Computed values

compound; symmetry; system; method; result
Sc3LiO3N; Pm-3m; wavelength: 633, thickness: 10; DFT (PBEsol); "polarised reflectance contrast ΔR at 633 nm 0 points; volume-normalized absorption cross-section of a small spherical particle in water, averaged over λ = 400–700 nm 14.0 μm² per μm³; volume-normalized absorption cross-section of a small spherical particle in water, averaged over λ = 700–1350 nm 35.3 μm² per μm³; average interband ε2 from 800 to 2500 nm 1.3"
La4BaO6; Cmcm; -; r2SCAN meta-GGA; "polarised reflectance contrast ΔR at 633 nm 27 points; average interband ε2 from 800 to 2500 nm 10.1; volume-normalized absorption cross-section of a small spherical particle in water, averaged over λ = 700–1350 nm 25.0 μm² per μm³; volume-normalized absorption cross-section of a small spherical particle in water, averaged over λ = 400–700 nm 11.3 μm² per μm³"
perovskite FeSrO3; -; -; r2SCAN meta-GGA; "polarised reflectance contrast ΔR at 633 nm 0 points; average interband ε2 from 800 to 2500 nm 4.2; volume-normalized absorption cross-section of a small spherical particle in water, averaged over λ = 700–1350 nm 13.0 μm² per μm³; volume-normalized absorption cross-section of a small spherical particle in water, averaged over λ = 400–700 nm 24.1 μm² per μm³"
Ti9Sc8ZnN18; C2/m; -; r2SCAN meta-GGA; "polarised reflectance contrast ΔR at 633 nm 8 points; average interband ε2 from 800 to 2500 nm 9.2; volume-normalized absorption cross-section of a small spherical particle in water, averaged over λ = 700–1350 nm 23.4 μm² per μm³; volume-normalized absorption cross-section of a small spherical particle in water, averaged over λ = 400–700 nm 14.0 μm² per μm³"
HfN; P63/mmc; -; r2SCAN meta-GGA; polarised reflectance contrast ΔR at 633 nm 13 points
Ag2LaBaO4; P4/mmm; -; r2SCAN meta-GGA; "polarised reflectance contrast ΔR at 633 nm 16 points; CIELAB a* − b* 11"
Nb2O3N; Imm2; -; r2SCAN meta-GGA; "polarised reflectance contrast ΔR at 633 nm 31 points; average interband ε2 from 800 to 2500 nm 6.9; volume-normalized absorption cross-section of a small spherical particle in water, averaged over λ = 700–1350 nm 15.3 μm² per μm³; volume-normalized absorption cross-section of a small spherical particle in water, averaged over λ = 400–700 nm 9.0 μm² per μm³"
Ti2LiO4 spinel; -; -; r2SCAN meta-GGA; "polarised reflectance contrast ΔR at 633 nm 0 points; average interband ε2 from 800 to 2500 nm 5.8; volume-normalized absorption cross-section of a small spherical particle in water, averaged over λ = 700–1350 nm 21.2 μm² per μm³; volume-normalized absorption cross-section of a small spherical particle in water, averaged over λ = 400–700 nm 0.8 μm² per μm³"
Sn2SbO6; P4_2/mnm; -; r2SCAN meta-GGA; "polarised reflectance contrast ΔR at 633 nm 9 points; average interband ε2 from 800 to 2500 nm 1.5; volume-normalized absorption cross-section of a small spherical particle in water, averaged over λ = 700–1350 nm 17.6 μm² per μm³; volume-normalized absorption cross-section of a small spherical particle in water, averaged over λ = 400–700 nm 10.7 μm² per μm³"
Ta2CaKO6; Pmn2_1; -; r2SCAN meta-GGA; "polarised reflectance contrast ΔR at 633 nm 5 points; average interband ε2 from 800 to 2500 nm 0.7; volume-normalized absorption cross-section of a small spherical particle in water, averaged over λ = 700–1350 nm 42.7 μm² per μm³; volume-normalized absorption cross-section of a small spherical particle in water, averaged over λ = 400–700 nm 3.0 μm² per μm³"
Ni2SrKH6; Fm-3m; -; r2SCAN meta-GGA; "polarised reflectance contrast ΔR at 633 nm 0 points; average interband ε2 from 800 to 2500 nm 12.1; volume-normalized absorption cross-section of a small spherical particle in water, averaged over λ = 700–1350 nm 9.5 μm² per μm³; volume-normalized absorption cross-section of a small spherical particle in water, averaged over λ = 400–700 nm 41.0 μm² per μm³"
HfSc2N3; Immm; -; r2SCAN meta-GGA; "polarised reflectance contrast ΔR at 633 nm 6 points; average interband ε2 from 800 to 2500 nm 0.7; volume-normalized absorption cross-section of a small spherical particle in water, averaged over λ = 700–1350 nm 21.8 μm² per μm³; volume-normalized absorption cross-section of a small spherical particle in water, averaged over λ = 400–700 nm 21.6 μm² per μm³"
Ba2CuTe4; P-4m2; wavelength: 633, thickness: 10; r2SCAN meta-GGA; "polarised reflectance contrast ΔR at 633 nm 38 points; CIELAB a* − b* 21"
Sr2LaO3; P-3m1; -; r2SCAN meta-GGA; "polarised reflectance contrast ΔR at 633 nm 28 points; average interband ε2 from 800 to 2500 nm 8.4; volume-normalized absorption cross-section of a small spherical particle in water, averaged over λ = 700–1350 nm 24.0 μm² per μm³; volume-normalized absorption cross-section of a small spherical particle in water, averaged over λ = 400–700 nm 18.1 μm² per μm³"
C19H52Br; Pmm2; -; r2SCAN meta-GGA; polarised reflectance contrast ΔR at 633 nm 76 points
Ag5Br2Cl4; R-3m; -; r2SCAN meta-GGA; polarised reflectance contrast ΔR at 633 nm 4 points
Sn12AgPd11Mg9Li15; P3m1; -; r²SCAN+rVV10; "polarised reflectance contrast ΔR at 633 nm 4 points; CIELAB a* − b* 71"
CaLa4O6; C2/m; -; r2SCAN meta-GGA; "polarised reflectance contrast ΔR at 633 nm 32 points; average interband ε2 from 800 to 2500 nm 9.3; volume-normalized absorption cross-section of a small spherical particle in water, averaged over λ = 700–1350 nm 25.8 μm² per μm³; volume-normalized absorption cross-section of a small spherical particle in water, averaged over λ = 400–700 nm 14.8 μm² per μm³"
BiY2O2; I4/mmm; -; r2SCAN meta-GGA; "polarised reflectance contrast ΔR at 633 nm 64 points; average interband ε2 from 800 to 2500 nm 1.4; volume-normalized absorption cross-section of a small spherical particle in water, averaged over λ = 700–1350 nm 2.9 μm² per μm³; volume-normalized absorption cross-section of a small spherical particle in water, averaged over λ = 400–700 nm 27.2 μm² per μm³"
Al11Cu5Li16; F-43m; -; r2SCAN meta-GGA; "polarised reflectance contrast ΔR at 633 nm 0 points; CIELAB a* − b* 60"
ordered LiCu2Ge0.25Si0.75; Pm-3m; -; r2SCAN meta-GGA; "polarised reflectance contrast ΔR at 633 nm 0 points; CIELAB a* − b* 62"
ordered CuSe0.5S1.5; P2_1; -; r²SCAN+rVV10; "polarised reflectance contrast ΔR at 633 nm 0 points; CIELAB a* − b* 10"
Ta2LaO6; Pnma; -; r2SCAN meta-GGA; polarised reflectance contrast ΔR at 633 nm 4 points
SrCaVMoO6; P21; wavelength: 633, thickness: 10; r2SCAN meta-GGA; "polarised reflectance contrast ΔR at 633 nm 46 points; volume-normalized absorption cross-section of a small spherical particle in water, averaged over λ = 400–700 nm 4.7 μm² per μm³; volume-normalized absorption cross-section of a small spherical particle in water, averaged over λ = 700–1350 nm 38.8 μm² per μm³; average interband ε2 from 800 to 2500 nm 25.2"